DFT results

[r2SCAN+rVV10] initially clean a-Al2O3 after O → 2 Br exchange at 2.7 O sites per nm², 1.11 nm^2 surface supercell (remark: a rebuilt layer, which a real surface needn't reach; from a provisional projection; one patch of a glass that a learned potential made): bond-averaged Br-Al ICOHP for added Br atoms with Al coordination number 1 = -6.83 eV, avg. Br-Al bond order from ICOBI, added Br on 1 Al = 0.89